We ran r²SCAN on Sc8As3Se4S [R-3m] and found that its ρλ product along the least favorable axis is 23.9 ×10⁻¹⁶ Ω m².